Simulation summary

r2SCAN+rVV10//rev-vdW-DF2 gives SiHF2 on Ru(0001) (remark: the same calculation in rev-vdW-DF2 missed its lab check) an E_f [HF(g)/SiH4(g)/H2(g) reference] of -4.85 eV.
optB88-vdW//rev-vdW-DF2 predicts that CH3C(CH)OH on Rh(211) (remark: the same calculation in rev-vdW-DF2 missed its lab check) has an E_f [CH4(g)/H2O(g)/H2(g) reference] of 2.05 eV.
r2SCAN+rVV10//rev-vdW-DF2 gives WO(OH)Cl2 on W(110) (remark: the same calculation in rev-vdW-DF2 missed its lab check; some starts fell apart, so it may be short-lived) a formation energy relative to W(s), HCl(g), H2O(g) and H2(g) of -5.23 eV.
r2SCAN+rVV10//rev-vdW-DF2 gives MoO(EtCp) adsorbed on Mo(110) (remark: the same calculation in rev-vdW-DF2 missed its lab check) a formation energy relative to Mo(s), CH4(g), H2O(g) and H2(g) of 4.45 eV.
HSE gives interstitial F in non-crystalline Ga-Zn oxide of metal ratio Ga:Zn = 1:5 (at a site where it rests at charge -1 as a fluoride ion, with F bonded to Zn at 2.02 Å, Zn at 2.04 Å, Zn at 2.37 Å, Fermi level at the conduction band minimum, against ½F2) (remark: a learned potential made the glass; not checked against measurements; one site in one model; includes a lasting rearrangement of the glass) a formation energy in charge state -1 of -3.42 eV.
DD-PBE0 gives F on O's site in amorphous In-Zn oxide (In:Zn = 1:1) (at an O site originally bonded to Zn at 1.95 Å, In at 2.05 Å, In at 2.11 Å, Fermi level at the conduction band minimum, against ½F2 and ½O2) (remark: a learned potential made the glass; not checked against measurements; one site in one model; the ion has left its site, so it's more like an interstitial near a neutral vacancy) a formation energy in charge state -1 of 0.19 eV.
RPBE//rev-vdW-DF2 predicts that Al(N(CH3)2) adsorbed on Al-terminated Al3Ta(110) (remark: the same calculation in rev-vdW-DF2 missed its lab check) has a formation energy relative to Al(s), CH4(g), NH3(g) and H2(g) of 2.28 eV.
HSE06+D3(BJ) predicts that an O vacancy near the interface of amorphous HfO2 on monolayer MoS2 (1.1 Å into the amorphous HfO2 from interface 1, at a site bonded to 2 Hf, Fermi level at the VBM of monolayer MoS2, against O2 molecules) (remark: one site in one model; the defect moves or rebonds away from this site; a lower structure may be missing; not checked against measurements) has a defect formation energy in charge state +2 of -0.86 eV.
HSE gives an O vacancy near the interface of amorphous HfO2 on amorphous In2O3 (6.5 Å into the amorphous In2O3 from interface 2, at a site bonded to 4 In, Fermi level at the VBM of amorphous In2O3, against O2 molecules) (remark: one site in one model; not converged with the cell's size; not checked against measurements) a defect formation energy in charge state +1 of 1.43 eV and a defect formation energy in charge state 0 of 3.43 eV.
rev-vdW-DF2 predicts that SiH2Cl adsorbed on the Ni/Si termination of NiSi(111) (remark: this method missed its lab check) has an E_f [SiH4(g)/HCl(g)/H2(g) reference] of -1.77 eV.
optB88-vdW//rev-vdW-DF2 predicts that CH2NH2 on Co(0001) (remark: the same calculation in rev-vdW-DF2 missed its lab check) has an E_f [CH4(g)/NH3(g)/H2(g) reference] of 0.63 eV.
HSE06 (relaxed in HSE06) gives nitrogen substituting for oxygen in amorphous InGaZnO4 with a low density of 5.53 g/cm³ (at an O site originally bonded to Zn at 2.07 Å, In at 2.09 Å, In at 2.15 Å, Zn at 2.17 Å, Fermi level at the conduction band minimum, against ½N2 and ½O2) (remark: a learned potential made the glass; not checked against measurements, and a related check on crystals missed; one site in one model) a formation energy in charge state +1 of 5.78 eV, a formation energy in charge state 0 of 4.49 eV and a formation energy in charge state -1 of 3.97 eV.